- initially bare Ir(111), after adsorbing 11.8 O per nm², 0.76 nm² cell: rev-vdW-DF2//r²SCAN+rVV10 (remark: a rebuilt layer, which a real surface needn't reach; r2SCAN+rVV10 missed its lab check on level shifts) E_vac − E_F 6.50 eV, work function change relative to the unmodified surface 0.73 eV
- Os₂Al₃ [I4/mmm, tetragonal], free-standing (110) nanofilm (thickness 0.88 nm), thickness of 4 atomic planes: r2SCAN meta-GGA (remark: this method missed its lab check on elements' work functions) electron work function 4.81 eV
- Pt₂Si (diplatinum silicide) [I4/mmm, tetragonal], freestanding nanowire (growth direction [110], diameter 0.65 nm), wire stoichiometry Pt₈Si₄, 12 atoms in the 1D unit cell: RPBE on rescaled r²SCAN geometries (remark: this method missed its lab check on elements' work functions; partly reconstructed from the ideal cut; counted from a Fermi level inside its gap) electron work function 4.72 eV
- F adsorbed on clean Ru(10-10), coverage 4.4 nm⁻², in-plane supercell area: 0.92 nm2: r²SCAN+rVV10 (remark: its electronic state is in doubt; r2SCAN+rVV10's magnetism here may be an artefact; this method missed its lab check on level shifts) E_vac − E_F 6.07 eV, work function change relative to the unmodified surface 1.21 eV
- an adlayer of vtms on Al/Cu-terminated η2-CuAl(001) (axes b < c < a), 1.23 nm² cell, vtms: vinyltrimethylsilane, SiC5H12: rev-vdW-DF2 (remark: the surface itself rearranges; a forced packing, past saturation) work function at a coverage of 4.1 per nm² 4.40 eV, q_Bader per adsorbate (average, 4.1 nm⁻²) -1.21 e
- Al-terminated NiAl(100) with an adlayer of C₂H₅, periodic surface cell of 1.0 square nanometres: rev-vdW-DF2 work function at a coverage of 5.0 per nm² 4.01 eV, q_Bader per adsorbate (average, 5.0 nm⁻²) -0.74 e, work function at a coverage of 6.0 per nm² 3.94 eV, q_Bader per adsorbate (average, 6.0 nm⁻²) -0.73 e, work function at a coverage of 7.0 per nm² 3.94 eV, q_Bader per adsorbate (average, 7.0 nm⁻²) -0.72 e
- Ni₂Al₃ [P-3m1, trigonal], free-standing (10-10) nanofilm (thickness 0.76 nm), 7 atomic planes thick, aluminum outermost on each side: PBEsol on rescaled r²SCAN geometries (remark: this method missed its lab check on elements' work functions) electron work function 4.04 eV
- HfSi₂ (hafnium disilicide) [Cmcm, orthorhombic], free-standing (110) nanofilm (thickness 0.83 nm), 14-layer slab, Si-terminated on both sides, outermost Si–Si interlayer spacing 0.38 Å before relaxation: PBEsol on rescaled r²SCAN geometries (remark: this method missed its lab check on elements' work functions) electron work function 5.03 eV